First-principles data

## TaAu5 [#38]
r²SCAN results
lattice constant a: 4.819 Å
lattice constant b: 2.844 Å
lattice constant c: 15.29 Å

## Sr2Mg4Sn3Ge [#21]
GGA-PBEsol results
lattice constant a: 6.630 Å
lattice constant b: 6.642 Å
lattice constant c: 11.98 Å